DFT results

1. Sc2BiS [R-3m]: r²SCAN with the coupling to phonons r2SCAN Sommerfeld coefficient 7.41 mJ/(mol K²)
2. MgRuF6 [R-3]: r2SCAN (remark: the magnetic order is undecided) net magnetization 0.00 Bohr magnetons per atom
3. Bi2ScS4Br [P21/m]: HSE06 calculated energy band gap 2.57 eV
4. Ti(CO3)2 [Pa-3]: HSE06 calculated minimum direct band gap 3.83 eV
5. Ba3Ir(CN)3 [P63/m]: r2SCAN modulus of rigidity 22 GPa, E 58 GPa
6. ordered Ge0.1875Si0.8125 [P1]: r²SCAN, Reuss's bound at 300 K BR (300 K, r2SCAN) 90.4 GPa
7. AgBTe2 [I-42d]: r2SCAN bulk elastic modulus 63 GPa
8. perovskite TlCrO3: r²SCAN+U+rVV10 ω_max(Γ) without LO-TO splitting 653 cm-1, strength of the most intense infrared absorption line normalised to the summed strength of all lines 16 %, IIR of the most intense line 702 km/mol per formula unit, total IR intensity per unit volume 77.77 km/mol per Å³
9. ordered Mg0.2Cd0.8O [I-4]: r²SCAN+rVV10 D_calc 6.09 g/cc, energy above the lowest-energy combination of other phases 135 meV per atom, atomization energy per atom 3.66 eV per atom
10. MoMn3B4 [Pmm2]: r2SCAN D_calc 7.01 g/cc, energy above the lowest-energy combination of other phases 18 meV per atom, atomization energy per atom 5.48 eV per atom, total DOS at the Fermi energy 0.28 per eV per atom
11. AlSe [P63/mmc]: Boltzmann equation in r²SCAN+rVV10 proportion of κL due to wave-like phonon tunnelling at 300 K (Boltzmann equation, r2SCAN) 0.14 %, anisotropy factor κ_lat(max)/κ_lat(min) at T = 300 K from the BTE with the r2SCAN meta-GGA 17.63, 300 K lattice thermal conductivity (LTC) in the lowest-κ direction from r2SCAN Boltzmann transport calculations 2.00 W m-1 K-1, average frequency-normalised phonon linewidth at 300 K (Boltzmann transport, r2SCAN) 0.63 %, orientation-averaged phonon thermal conductivity at 300 K from r²SCAN Boltzmann transport calculations 24.14 W m-1 K-1
12. Mn2Pt5Ga [Pbam]: r2SCAN D_calc 16.13 g/cc, energy above the lowest-energy combination of other phases -29 meV per atom, atomization energy per atom 5.36 eV per atom, total DOS at the Fermi energy 0.36 per eV per atom
13. Ca2Rh3P [R-3m]: r2SCAN modulus of rigidity 54 GPa, E 142 GPa
14. ordered BiOBr0.5Cl0.5 [P4mm]: r²SCAN+D4 E_f -1.38 eV per atom
15. Ba3O [R-3]: r2SCAN atomic volume 41.0 A^3/atom
16. Lu2ZnSe4 [Fd-3m]: Boltzmann equation in r²SCAN proportion of κL due to wave-like phonon tunnelling at 300 K (Boltzmann equation, r2SCAN) 4.57 %, anisotropy factor κ_lat(max)/κ_lat(min) at T = 300 K from the BTE with the r2SCAN meta-GGA 1.00, minimum over directions of the r2SCAN lattice thermal conductivity (LTC) at 300 K 4.19 W m-1 K-1, average frequency-normalised phonon linewidth at 300 K (Boltzmann transport, r2SCAN) 1.58 %, orientation-averaged phonon thermal conductivity at 300 K from r²SCAN Boltzmann transport calculations 4.19 W m-1 K-1
17. huntite-type PrGa3(BO3)4: r2SCAN atomic volume 9.8 A^3/atom
18. Y2Ir2In [P4/mbm]: r2SCAN E_f -0.76 eV per atom
19. La4InSb2 [I-42d]: r²SCAN+rVV10 (remark: the magnetic order is undecided) net magnetization 0.09 Bohr magnetons per atom
20. epsilon-CoSi: G0W0@r²SCAN τe at 2 eV (G₀W₀) 7.5 fs, mean free path for inelastic scattering of 2 eV electrons at the G0W0 level 2.5 nm, mean free path for inelastic scattering of 5 eV electrons at the G0W0 level 2.1 nm, G0W0 hole lifetime at 2 eV 3.6 fs, inelastic mean free path (IMFP) of 2 eV holes from G₀W₀ 0.5 nm
21. ScRhTe [F-43m]: r2SCAN calculated energy band gap 0.84 eV
22. LaPtAg [Cmcm]: PBEsol D_calc 10.87 g/cc, energy above the lowest-energy combination of other phases 51 meV per atom, total DOS at the Fermi energy 0.58 per eV per atom
23. Ba3SrNb2O9 [P63/m], (10-13)-oriented surface: r2SCAN (remark: may be polar) γ_surf 0.97 J/m2
24. Na6ScTa3Si6O24 [P1]: DD-r²SCANH with spin-orbit coupling smallest vertical gap relative to the band gap Eg, both from DD-r2SCANH 0.00 eV
25. TcNi2 [Immm]: r2SCAN D_calc 10.26 g/cc, energy above the lowest-energy combination of other phases 70 meV per atom, atomization energy per atom 5.15 eV per atom, total DOS at the Fermi energy 0.70 per eV per atom
26. CdGaSbS [Pmn21], temperature: 300: HSE06 component of the lattice thermal conductivity tensor along c at 300 K (DFT-HSE06, BTE) 9.04 W m-1 K-1
27. SrRh4Sb2 [I4/mcm]: r²SCAN+rVV10 E_f -0.44 eV per atom
28. Sr6Nb2O11 [P1], (11-1) surface: r2SCAN γ_surf 1.08 J/m2
29. ordered AgInSe0.5S1.5 [C2]: r²SCAN+rVV10 E_f -0.54 eV per atom
30. stannite Cu2HgGeTe4 [I-42m]: r2SCAN modulus of rigidity 22 GPa, E 59 GPa
31. ferrous pseudobrookite (FeTi2O5): r²SCAN+U, with HSE06's ε∞ frequency of the highest optical mode at the Γ point (LO–TO splitting included) 860 cm-1
32. CaLu2O4 [Pnma]: r2SCAN D_calc 8.15 g/cc, energy above the lowest-energy combination of other phases 35 meV per atom, atomization energy per atom 6.76 eV per atom [observed: density 8.09 g/cm³ (CaFe2O4 type, single crystal, X-ray diffraction)]